Simulation summary

With HISS, we obtain for substitutional nitrogen (N_O) near the interface in an amorphous HfO2-on-In3GaZn2O8 stack, both layers amorphous (at a depth of 0.5 Å in amorphous In3GaZn2O8 from interface 1) (remark: one site in one model; a metastable level in HSE06; includes a wider rearrangement of the stack; the same calculation in HSE06 missed its lab check) a thermodynamic transition level ε(+3/+2) relative to the valence band maximum of amorphous In3GaZn2O8 of 1.94 eV and a thermodynamic transition level ε(+2/+1) relative to the valence band maximum of amorphous In3GaZn2O8 of 2.08 eV.